According to r2SCAN+rVV10, CaIn₇Pt₂ (No. 139) has an E_f of -0.53 eV per atom.
At the DFT-r2SCAN level, CoNbO₈Sr₄ (No. 65) shows an E_f of -2.86 eV per atom.
According to r2SCAN+rVV10, ordered Mg₀.₇₅Zn₀.₂₅S (No. 31) has an E_f of -1.47 eV per atom.
According to DFT-r2SCAN, AlMg₃ (No. 139) (spin polarisation off) has an E_f of 0.02 eV per atom.
According to r2SCAN+rVV10, BrSbTe (No. 156) has an E_f of -0.39 eV per atom.
At the DFT-r2SCAN level, Li₂S₃Si (No. 36) shows an E_f of -1.21 eV per atom.
At the DFT-HSE06 level, ordered In₀.₇₅Al₀.₂₅P (No. 215) shows an E_f of -0.43 eV per atom.
At the DFT-r2SCAN level, BiKO₂ (No. 15) shows an E_f of -1.50 eV per atom.
At the DFT-r2SCAN level, Mg3InN (Pm-3m) shows an E_f of -0.43 eV per atom.
According to DFT-r2SCAN, AlNi₆Sn (No. 123) has an E_f of -0.27 eV per atom.
At the DFT-r2SCAN level, GaNTi₂ (No. 194) shows an E_f of -1.33 eV per atom.
At the r2SCAN+U level, Mn2Sc2O7 (Fd-3m) shows an E_f of -2.83 eV per atom.
According to DFT-r2SCAN, NaGe2N3 (Cmc21) has an E_f of -0.34 eV per atom.
At the DFT-r2SCAN level, In₂NdRh (No. 63) shows an E_f of -0.73 eV per atom.
According to DFT-r2SCAN, O₄TaYb (No. 13) has an E_f of -3.36 eV per atom.
According to DFT-r2SCAN, BF₃Na₂O₄S (No. 2) has an E_f of -2.43 eV per atom.
According to r2SCAN+U, Mg₄O₉V₂ (No. 165) has an E_f of -2.74 eV per atom.
At the DFT-r2SCAN level, Mg₂N₂Zn (No. 139) shows an E_f of -0.61 eV per atom.
According to DFT-r2SCAN, La₅SSb₄ (No. 166) has an E_f of -1.69 eV per atom.
According to r2SCAN+U, CoGe₂MgO₆ (No. 15) has an E_f of -2.06 eV per atom.
According to DFT-r2SCAN, GaNbZr (No. 139) has an E_f of -0.51 eV per atom.
At the DFT-r2SCAN level, C₃Cr₂V₂ (No. 12) shows an E_f of -0.31 eV per atom.
At the r2SCAN0 level, HfMoO4 (P2/c) shows an E_f of -2.91 eV per atom.
According to r2SCAN+rVV10, RbNa2P (Fm-3m) has an E_f of -0.38 eV per atom.
According to DFT-r2SCAN, Fe₄Zn₅ (No. 139) has an E_f of -0.01 eV per atom.
According to DFT-r2SCAN, F₄InK (No. 63) has an E_f of -2.93 eV per atom.
At the DFT-r2SCAN level, Fe₈In₄Sc (No. 139) shows an E_f of 0.04 eV per atom.
According to DFT-r2SCAN, S₂Sc₄Si (No. 63) has an E_f of -1.49 eV per atom.
At the DFT-r2SCAN level, NbVB3 (Cmcm) shows an E_f of -0.82 eV per atom.
According to DFT-r2SCAN, Ge₂RhSr (No. 63) has an E_f of -0.65 eV per atom.
At the r2SCAN+rVV10 level, Na2C2O4 (P21/c) shows an E_f of -1.68 eV per atom. Measurements on Na2C2O4 (P21/c) find a formation enthalpy of -1318 kJ/mol, or -1.7075 eV/atom (298 K).
At the DFT-r2SCAN level, CCu₃Zr₃ (No. 227) shows an E_f of -0.40 eV per atom.